DFT results

## tetragonal Ag2CaLaO4 (P4/mmm), wavelength: 633, thickness: 10
PBEsol results
minimum principal-axis plasma energy ħω_p,min: 0.89 eV
intermediate-to-maximum principal plasma frequency ratio: 1
width of the transparency window above the lowest plasmon: 0.48 eV
reflectivity R(λ = 633 nm): 10 %
Q_LSP (−ε′/ε″) at 633 nm: 0.00
L* value: 44